GaNiIr2 in P4/mmm by r2SCAN => real part of the dielectric function at 633 nm 0.37, absorptive part ε2 of the complex permittivity for 633 nm light 27
Pa3Sr5O12 in P-62m by r2SCAN => unscreened plasma frequency 0.58 eV, square root of the mean-square Fermi velocity 0.79 ×10⁵ m/s, ρλ 118 ×10⁻¹⁶ Ω m², ħω_p,min 0.10 eV, largest principal plasma frequency 1.00 eV, product of bulk resistivity and mean free path (ρ0λ) along the optimal axis 40.4 ×10⁻¹⁶ Ω m²
Ir2Hf2La in I4/mmm by r2SCAN => number of 5d electrons per lanthanum atom in filled states 2.1, DOS-weighted average of E − EF over occupied La 5d states -2.25 eV, number of 4f electrons per lanthanum atom in filled states 0.2, DOS-weighted average of E − EF over occupied La 4f states -1.96 eV, number of 5d electrons per hafnium atom in filled states 3.0, DOS-weighted average of E − EF over occupied Hf 5d states -2.46 eV
CrVTi in I4mm by r2SCAN => interband part of Im ε(ω) at a photon energy of 0.5 eV 35, interband part of Im ε(ω) at a photon energy of 0.75 eV 47, interband part of Im ε(ω) at a photon energy of 1 eV 27, interband part of Im ε(ω) at a photon energy of 1.25 eV 23, interband part of Im ε(ω) at a photon energy of 1.5 eV 29, interband part of Im ε(ω) at a photon energy of 2 eV 24
SnAuLa4 in P2_1/m by r2SCAN => unscreened plasma frequency 1.98 eV, square root of the mean-square Fermi velocity 2.26 ×10⁵ m/s, ρλ 30.4 ×10⁻¹⁶ Ω m², ħω_p,min 1.87 eV, largest principal plasma frequency 2.15 eV, product of bulk resistivity and mean free path (ρ0λ) along the optimal axis 26.5 ×10⁻¹⁶ Ω m²
tetragonal AlNaH4 by r2SCAN => 16 component of the elastic stiffness tensor in Voigt notation -4.0 GPa
Y2ZnGa in P4/mmm by r2SCAN => ρλ figure of merit along the worst transport axis 15.2 ×10⁻¹⁶ Ω m²
SnCaO2S in P4mm by r2SCAN => Vzz(O) 9.36 ×10²¹ V/m², oxygen electric field gradient (EFG) asymmetry parameter 0.78, modulus of the oxygen nuclear quadrupole coupling e²Qq/h 5.79 MHz, maximum oxygen nuclear quadrupole resonance (NQR) frequency 1.59 MHz, Vzz(S) 14.8 ×10²¹ V/m², sulfur electric field gradient (EFG) asymmetry parameter 0.00
GdCeSi2I2 in P3m1 by r²SCAN+rVV10 => calculated E_gap 0.0 eV
ZrTaNb4 in C2/m by r2SCAN => bandwidth of hyperbolic dispersion 0.00 eV, interband ε2 averaged over 800–2500 nm 40
SnN2H4F2 in C2/m by r²SCAN+rVV10 => 11 component of the elastic stiffness tensor in Voigt notation 115 GPa, 12 component of the elastic stiffness tensor in Voigt notation 8.6 GPa, 13 component of the elastic stiffness tensor in Voigt notation 28.4 GPa, 22 component of the elastic stiffness tensor in Voigt notation 193 GPa, 23 component of the elastic stiffness tensor in Voigt notation 18.5 GPa, 33 component of the elastic stiffness tensor in Voigt notation 57.0 GPa
Al2Ga3Ca2 in C2/m by r2SCAN => Fermi-level DOS projected onto Ca 3d orbitals (per eV per Ca atom) 0.26, Fermi-level DOS projected onto Ga 4s orbitals (per eV per Ga atom) 0.064, Fermi-level DOS projected onto Ga 4p orbitals (per eV per Ga atom) 0.21, Fermi-level DOS projected onto Al 3p orbitals (per eV per Al atom) 0.19
Pd4AuBi in C2/m by r2SCAN => reflectivity at 450 nm 54 %, reflectivity at 550 nm 61 %, reflectivity at 633 nm 62 %, reflectivity at 650 nm 62 %
La2In in Cmcm by r2SCAN => interband part of Im ε(ω) at a photon energy of 0.5 eV 83, interband part of Im ε(ω) at a photon energy of 0.75 eV 62, interband part of Im ε(ω) at a photon energy of 1 eV 45, interband part of Im ε(ω) at a photon energy of 1.25 eV 31, interband part of Im ε(ω) at a photon energy of 1.5 eV 29, interband part of Im ε(ω) at a photon energy of 2 eV 25
In3MgLa12 in P4/mmm by r2SCAN => number of 5d electrons per lanthanum atom in filled states 2.3, DOS-weighted average of E − EF over occupied La 5d states -0.99 eV, number of 4f electrons per lanthanum atom in filled states 0.1, DOS-weighted average of E − EF over occupied La 4f states -0.71 eV, number of 5s electrons per indium atom in filled states 1.2, DOS-weighted average of E − EF over occupied In 5s states -5.16 eV
Sn2Ir3Ge2 in C2/m by r2SCAN => σ_abs/V for a small spherical nanoparticle in water at λ = 400–700 nm 16 μm²/μm³, σ_abs/V for a small spherical nanoparticle in water at λ = 700–1350 nm 6.2 μm²/μm³